PBE predicts that Ca4SO3 in Pm-3m, #221 (remark: doubtful: the cell and its end members may not have kept one structure) has an energy of mixing from CaS and CaO in the Fm-3m structure of 236.2 meV/atom.